DFT results

Compound & Space group & Theory & Result \\
\hline
K5NaH6 & C2/m, No. 12 & r2SCAN & average QTAIM atomic volume of K 23.5 Å^3; average QTAIM atomic volume of Na 11.6 Å^3; average QTAIM atomic volume of H 20.7 Å^3 \\
Sr3YSn6 & R-3c, No. 167 & r2SCAN & average QTAIM atomic volume of Sr 20.7 Å^3; average QTAIM atomic volume of Y 18.8 Å^3; average QTAIM atomic volume of Sn 39.1 Å^3 \\